Calculated properties

Formula & System & Functional & Remark & Smallest-magnitude eigenvalue of the ¹²⁵Te hyperfine tensor A [MHz] & Intermediate-magnitude principal value of the ¹²⁵Te hyperfine tensor [MHz] & ¹²⁵Te hyperfine tensor eigenvalue largest in magnitude [MHz] \\
\hline
zinc-blende gallium arsenide & substitutional O on the As site next to substitutional Te on the As site, charge +1, spin 1/2, about C1 symmetry, nucleus: Te with 4 Ga at 2.67 to 2.74 Å, part of the defect, 4.58 Å from the atom with the most spin & DFT-HSE06 & this charge is never the stable one; the isotropic part lacks core polarization; in a test radical the isotropic part was over 25% off the all-electron value & 4.11 & 6.30 & -20.6 \\